hydrogenated amorphous carbon (a-C:H) with 36% H (modelled as C96H54), reaction C=C + NH3 → C(NH2)-CH of one molecule with one C=C bond, at one 1.36 Å bond picked for a low transition state, with the attacked C bonded to 3 C, and the double bond's other C to 3 C at angles of 117° and 124° to the bond by r2SCAN on r2SCAN+rVV10 geometries (remark: not checked against measurements; the glass is a bond-switching model) -> reactant complex energy with respect to the isolated molecule and the empty glass 0.89 eV